First-principles data

WRh3Al2 (P4/mmm), (101) surface, 11.0 Å film by DFT (PBEsol) => density of states N(E) averaged over approximately E_F ± 0.2 eV 0.484 states/eV per atom
tetragonal Ca₂FeO₃Br (P4/nmm), freestanding sheet, 1 monolayer by r2SCAN+D3(BJ) (remark: not the ground state) => magnetic moment 0.67 Bohr magnetons per atom